Simulation summary

1. MgCd5S2Te4 [Cm], neutral Te vacancy (site 3 of 4), 24-atom cell: GW (G0W0 from r²SCAN) calculated largest eigenvalue gap in the neighborhood of the Fermi level 1.534 eV, calculated electronic gap between occupied and empty levels 1.534 eV
2. Mn3Cr2V4 [P-3m1, trigonal]: DFT (PBEsol) D(E) averaged from about 0.2 eV below to about 0.2 eV above EF 0.616 states/eV per atom, GH 117.2 GPa, Young's modulus (Voigt–Reuss–Hill average) 305.4 GPa, elastic modulus C11 411.7 GPa, elastic modulus C12 172.5 GPa, elastic modulus C13 197.1 GPa
3. GaAlPAs [I-4m2, tetragonal]: DFT-LDA calculated electronic band gap 0.0 eV
4. TaNbN2 [P-6m2]: DFT (PBEsol) elastic modulus C33 835.9 GPa, elastic modulus C44 245.9 GPa, ν_VRH 0.219, vL (polycrystal) 7.572 km s⁻¹, polycrystalline transverse sound velocity 4.541 km s⁻¹, ΘD (elastic) 680.1 K
5. SnGeSe4 [P-42c, tetragonal]: BEEF-vdW electron band mass 0.18 m_0
6. Pt5Pd3Zr4Mg4 [Cm, monoclinic]: SevenNet-l3i5 (machine-learned potential) cell volume per atom 18 A^3/atom
7. ZnSnMg2O4 [Pmm2, orthorhombic], gold dopant on a zinc site, 1 out of 4: r²SCAN+D3(BJ) ΔE_sub 1.7 eV
8. ZrHf2S2Se4 [P3m1, trigonal], molybdenum dopant on a zirconium site, 1 out of 4: DFT-LDA (remark: doubtful: it includes the strain energy of another functional's geometry) ΔE_sub 3.4 eV
9. PtIr5(010) surface [Cmmm, orthorhombic], t_film = 5.8 Å: vdW-DF-cx (remark: doubtful: it includes the strain energy of another functional's geometry) surface energy 4.0 J/m^2
10. chalcopyrite MgSiP2, hafnium dopant on a magnesium site, 1 out of 10: r²SCAN+rVV10 (remark: doubtful: it includes the strain energy of another functional's geometry) ΔE_sub 1.8 eV
11. AuLiS2 [C2/m, monoclinic], phosphorus dopant on a sulfur site, with 12.5% phosphorus: HSE12 (remark: doubtful) net spin magnetic moment per cell 0.003 μB, maximum local spin moment 0.016 μB
12. Al8RhCo5Mn2 [I4/mmm, tetragonal]: DFT (PBEsol) net magnetic moment μ 0.2 μB/atom